At the r2SCAN level, Ti₅N₂ (space group C2/c) shows a smallest cell that fits AlN(0001) within 2% of 201 Å² and a strain at the best simple match to AlN(0001) of 8.5 %. At the r2SCAN+rVV10 level, Sr₂Ge(001) with an ErSb(100) overlayer shows a shortest distance across of 3.01 Å and an interface dipole of 1.61 eV.